Computed values

| Compound | Space group | Case | Functional | Remark | Result |
|---|---|---|---|---|---|
| AlH(CH2CHCH2)(a) → Al(CH2CHCH2)(a) + H(a) on the Al-terminated (100) face of NiAl | - | - | rev-vdW-DF2 | this method puts whole depositions too far uphill | ΔE_rxn (species adsorbed separately) -0.14 eV |
| hydroxylated monoclinic ZrO2(-111) surface (4.5 bridging OH/nm²) | - | C atom (in C3H9NOZr; bonded to 3 H and C) of the adsorbed product of the step (O)2Zr(NEtMe)2* + H2O → (O)2Zr(NEtMe)(OH)* + HNEtMe (earlier: Zr(NEtMe)4 binds at O-H and loses NEtMe as HNEtMe, then the grafted group loses NEtMe as HNEtMe to another O-H), areal coverage of 0.75 per square nanometer | HSE06 ΔSCF on r2SCAN+rVV10 geometries | not checked against measurements; the product may have lower forms | core-level C 1s binding-energy shift relative to C bonded to 3 H and C in gaseous Zr(NEtMe)4 -0.60 eV |
| interfacial Ge dangling bond (Si₂Ge back-bonds) at SiO2 on unstrained Si0.75Ge0.25(001) | - | 1.4 Å into the Si0.75Ge0.25 from interface 1, total charge 0, reaction: Ge• + H2O → Ge-OH + H | DFT-HSE06 | one path at one site in one model; the bonds that change differ from those named; the released atom ends up bonded, not free; more than one step, with one saddle converged; not checked against measurements | saddle-point energy relative to the neutral dangling bond and H2O at infinite separation 2.04 eV |
| alpha-Al2O3 | R-3c | Rh on Al's site, charge +1, spin 1/2, about C1 symmetry, nucleus: Al with 6 O at 1.83 to 2.01 Å, 2.84 Å from the atom with the most spin | DFT-HSE06 | the isotropic part lacks core polarization | smallest-magnitude principal value of the ²⁷Al hyperfine tensor 4.42 MHz; intermediate-magnitude principal component of A(²⁷Al) 4.53 MHz; largest-magnitude principal component of A(²⁷Al) 7.60 MHz |
| reaction Al(CH3CH(CH2)CH3)* + H* → Al* + CH3CH(CH3)CH3* on Al/Cu-terminated η2-CuAl(001) (axes b < c < a) | - | - | rev-vdW-DF2 | this method missed its lab check; a lower minimum lies just before the saddle | transition-state energy relative to the separately adsorbed reactants 1.27 eV |
| the reaction HfF4* + SiCl3* → HfF3* + SiCl3F* on Si-terminated HfSi(210) (axes b < c < a) | - | - | RPBE//rev-vdW-DF2 | this method puts whole depositions too far uphill | ΔE_rxn (species adsorbed separately) 1.66 eV |
| hydroxylated monoclinic HfO2(001), with 7.6 bridging OH per nm² | - | F atom (bonded to Hf of the surface; accepting an H bond from O) of reacted F2 (split into 2 × F (on Hf)), coverage 0.95 per nm² | r2SCAN+rVV10 | other products may be lower | r(F_ads–Hf_surf) 1.99 Å; H-to-acceptor distance in the hydrogen bond received from oxygen 1.67 Å; height above the topmost non-hydrogen atom of the adsorbate-free surface 0.3 Å |
| splitting of surface-bound SiH3Cl into adsorbed SiH2Cl and one hydrogen adatom on the silicon-terminated (111) face of CoSi2 precovered with 5.4 cobalt atoms per square nanometer | - | 1.12 nm² surface supercell | rev-vdW-DF2 | this method missed its lab check on clean surfaces' barriers; an adsorbed state may be short-lived; it may split as it lands; DFT didn't follow the whole path | reaction barrier measured from the adsorbed reactant 0.00 eV |